Computed values

According to PBE, the (0001) surface of hcp Li (P63/mmc) (5.1 Å film) has a surface energy of 0.5 J/m2.